Computed values

We ran r2SCAN + SOC on HgCd2Te2Se [Cmc21] and found that its spin-splitting energy ΔE (VB) is 5 meV, its spin-splitting parameter α of the valence band is 0.44 eV Å, its SOC-induced conduction-band spin splitting is 7 meV and its spin-splitting strength α in the conduction band is 0.65 eV Å. When Cs2CrPu3O12 [C2/m] is calculated with r2SCAN+U, the average Cs Bader charge is 0.92 e, the average Cr Bader charge is 1.98 e, the average Pu Bader charge is 2.72 e and the average O Bader charge is -1.00 e. We ran r2SCAN meta-GGA on Zr4Rh3Cu [Pmmm] and found that its CIELAB lightness is 76, its CIELAB a* is 7, its color parameter b* is 20 and its CIE 1976 a,b chroma is 21. When C14H15NO2 [P-1] is calculated with r2SCAN+rVV10, the hydrostatic pressure coefficient of the energy gap is -62.9 meV/GPa, the calculated hydrostatic deformation potential of the gap (dE_g/dlnV) is 0.78 eV, the calculated logarithmic volume derivative of the minimum direct bandgap is 0.50 eV and the bulk modulus (K) is 12.4 GPa.